DFT results

orthorhombic Cu6Ag (space group Immm) / r2SCAN / net magnetic moment μ: 0.00 μB per atom
monoclinic Li3LuCl6 (space group C2) / r2SCAN / net magnetic moment μ: 0.00 μB per atom
rhombohedral Li4Ta3NbO12 (space group R3) / r2SCANh / net magnetic moment μ: 0.00 μB per atom
V2Si2O7 (space group P-1) / r2SCAN+U / net magnetic moment μ: 0.00 μB per atom
orthorhombic Na3VO4 (space group Pmn21) / r2SCANh / net magnetic moment μ: 0.00 μB per atom
tetragonal TiV3C4 (space group I4/mmm) / r2SCAN / net magnetic moment μ: 0.00 μB per atom
orthorhombic ScPtGe (space group Pnma) / r2SCAN+rVV10 / net magnetic moment μ: 0.00 μB per atom
Sc6As5Te (space group C2/m) / r2SCAN / net magnetic moment μ: 0.00 μB per atom
ullmannite-type PdSbSe / LDA / net magnetic moment μ: 0.00 μB per atom
rhombohedral NaPd2Te3 (space group R-3m) / r2SCAN / net magnetic moment μ: 0.00 μB per atom
trigonal Ba2Rh3 (space group P-3m1) / PBEsol / net magnetic moment μ: 0.00 μB per atom
orthorhombic TaNb2In (space group Cmmm) / r2SCAN / net magnetic moment μ: 0.00 μB per atom
triclinic Ca3Al3N5 (space group P-1) / HSE06 / net magnetic moment μ: 0.00 μB per atom
trigonal BiSbTe2 (space group P3m1) / rev-vdW-DF2 / net magnetic moment μ: 0.00 μB per atom
tetragonal NbW4Si10 (space group I4/mmm) / r2SCAN / net magnetic moment μ: 0.00 μB per atom
MgB4 (space group Pnma) / HSE06 / net magnetic moment μ: 0.00 μB per atom
monoclinic ZnSiAsP (space group Cc) / r2SCAN / net magnetic moment μ: 0.00 μB per atom
tetragonal Ni5Rh4 (space group I4/mmm) / PBEsol / net magnetic moment μ: 0.48 μB per atom
monoclinic Ho2Sc3Se6 (space group C2/m) / r2SCAN+rVV10 (remark: 4f moments left out) / net magnetic moment μ: 0.00 μB per atom
triclinic CaCu2V2O8 (space group P-1) / r2SCAN+U (remark: the magnetic order is undecided) / net magnetic moment μ: 0.00 μB per atom
tetragonal Sc4Mg3Co (space group P4/mmm) / r2SCAN (remark: the magnetic order is undecided) / net magnetic moment μ: 0.12 μB per atom
Cu2CdGeTeS3 (space group Cm) / r2SCAN+rVV10 / net magnetic moment μ: 0.00 μB per atom
Na2LiBe2F7 (space group P-421m) / r2SCAN / net magnetic moment μ: 0.00 μB per atom
kesterite-type Ag2ZnGeS4 / r2SCANh / net magnetic moment μ: 0.00 μB per atom
cubic Co3Ir (space group Pm-3m) / r2SCAN / net magnetic moment μ: 1.75 μB per atom
tetragonal PuPdSi3 (space group I4mm) / r2SCAN (remark: the magnetic order is undecided) / net magnetic moment μ: 1.04 μB per atom
trigonal Hf3NbAl2C2 (space group P3m1) / r2SCAN / net magnetic moment μ: 0.00 μB per atom
rhombohedral Zn3InAlSe6 (space group R3) / r2SCAN+rVV10 / net magnetic moment μ: 0.00 μB per atom
monoclinic W2O3I4 (space group C2/m) / r2SCAN+rVV10 (remark: the magnetic order is undecided) / net magnetic moment μ: 0.04 μB per atom
hexagonal Sc4SbS3 (space group P63/mmc) / r2SCAN / net magnetic moment μ: 0.00 μB per atom
monoclinic BaHg2Sn2 (space group C2/m) / r2SCAN / net magnetic moment μ: 0.00 μB per atom
rhombohedral CdZnTeS (space group R3m) / HSE06+D3 / net magnetic moment μ: 0.00 μB per atom